We ran PET-OMat-S (machine-learned potential) on LaB3C3 in R3m (remark: doubtful: it relaxed to a cell whose proportions differ from the given one's by over 8%) and found that its atomic volume is 10 Å³ per atom.

When tetragonal thallium indium phosphide TlIn2P3 in I-4m2 is calculated with LDA, the formation energy from the elements is -0.1 eV/atom.

We ran PET-OMat-S (machine-learned potential) on trigonal gold gallium sulfide AuGaS2 in P-3m1 and found that its lowest ω_opt(Γ) (< 0 if imaginary) is -45.23 cm-1.

When monoclinic copper indium aluminum oxide Cu2InAlO4 in C2/m is calculated with GGA-PBE (remark: doubtful), the εs is 10.

We ran GGA-PBE on Ga3NAs2 in P3m1 (-0.5% uniaxial strain along [0001]) and found that its atomic volume is 20 Å³ per atom.

We ran GGA-PBEsol on tetragonal Ga3B2N5 in I-4m2 and found that its hole effective mass mh* harmonically averaged over directions is 0.515 m₀.

We ran GGA-PBEsol on tetragonal rubidium mercury fluoride Rb2HgF4 in I4/mmm (at 1 GPa) and found that its calculated Eg^dir is 3.489 eV.

We ran GGA-PBE on TiNbMo2 in C2/m and found that its lowest ω_opt(Γ) (< 0 if imaginary) is 160.6 cm-1.

We ran LDA on orthorhombic SnSiO4 in Pmn2_1 and found that its atomic volume is 10 Å³ per atom.

When an ultrathin sheet of Mo2Se2TeS (both in-plane lattice constants changed by +3%) is calculated with GGA-PBE, the lowest ω_opt(Γ) (< 0 if imaginary) is 92.04 cm-1.

We ran GGA-PBE on ScCo3P2 in P6/mmm and found that its ρ_calc is 6.316 g/cm³, its mean distance to the closest neighbouring atom is 2.352 Å, its length of lattice vector a is 5.012 Å, its c is 3.429 Å and its ⟨d⟩ from the Sc site to its 18 NNs is 2.989 Å.

When monoclinic Co-Ni-Al compound CoNi5Al6 in P2/m is calculated with GGA-PBE, the length of lattice vector a is 6.433 Å, the unit-cell parameter b is 2.897 Å, the c is 8.152 Å, the ρ_calc is 5.916 g/cm³, the mean distance to the closest neighbouring atom is 2.491 Å and the lattice parameter β (conventional cell) is 108.2 °.

We ran MS2 on cubic silica (SiO2) in Fd-3m (at 1.5 GPa) and found that its CBM effective mass is 0.59 m₀. In the lab, SiO2 (amorphous) shows an electron mass of 0.5 m_e (film, tunnelling effective mass, thermally grown thin oxide, Fowler-Nordheim tunnelling).

When tetragonal strontium ruthenium niobium oxide Sr2RuNbO6 in I4/m is calculated with rSCAN, the net magnetization is 0.1 μ_B/atom.

When tetragonal rubidium calcium indium phosphide RbCaInP2 in P-4m2 (+1.2% isotropic strain within the (001) plane) is calculated with GGA-PBEsol, the atomic volume is 34 Å³ per atom.

When tetragonal Ga3As2Sb in I-4m2 is calculated with PBEsol+D3 (remark: doubtful: the gap is so narrow that the bands may be crossed or inverted), the calculated Eg^dir is 0.133 eV.